Calculated properties

## rock-salt SrTe (Fm-3m), at 2 GPa
DFT (PBEsol) results
compression modulus: 44 GPa
lab value: SrTe (Fm-3m) at ambient pressure: bulk modulus 40 GPa

## Pd1 Zn1 (P4/mmm), at the lattice parameters of NiZn
PET-OMAD-S (machine-learned potential) results
compression modulus: 386 GPa

## Ga2 Li1 Pt1 (Fm-3m)
PET-OMAD-S (machine-learned potential) results
compression modulus: 111 GPa

## Al2 Ta1 Ti1 (I4/mmm)
DFT (PBEsol) results
compression modulus: 144 GPa

## Al4P3N (P-43m)
PET-OMAD-S (machine-learned potential) results
compression modulus: 101 GPa

## Ru1 Se2 (Pnnm)
DFT (PBEsol) results
compression modulus: 150 GPa

## Hg1 Lu1 Sn1 (F-43m)
DFT-LDA results
compression modulus: 71 GPa

## As1 B4 P1 Sb2 (I-42m)
PET-OMat-S+D3(BJ) (machine-learned potential) results
compression modulus: 119 GPa

## rock-salt CaSe (Fm-3m), uniaxially strained by +2.25% along [001]
DFT (PBEsol) results
compression modulus: 49 GPa
lab value: unstrained CaSe (Fm-3m): bulk modulus 51 GPa

## α-NiS
r2SCAN meta-GGA results
compression modulus: 146 GPa
lab value: bulk modulus 156 GPa (NiAs type, diamond-anvil powder XRD)

## Cd1 S1 Se2 Zn2 (I-4m2)
PET-OMAD-S (machine-learned potential) results
compression modulus: 62 GPa

## TiNb2Ru3 (P4/mmm)
DFT (PBEsol) results
compression modulus: 248 GPa